Calculated properties

DFT-PBEsol predicts that the band of the rock of NH2 bonded to Hf and Si (2 modes per cell) at the reacting site after the step N-H* + Hf(NEtMe)4 → N-Hf(NEtMe)3* + HNEtMe on (101) facet of SiO2 (α-cristobalite) terminated by NH2 at an areal density of 4.9 nm⁻² (cell covering 1.6 square nanometres) (remark: not checked against measurements; one of several forms of this termination; the product may have lower forms; less sure, as it couples to atoms that were held) has an infrared intensity (per cell, field normal to the surface) of 12 km/mol.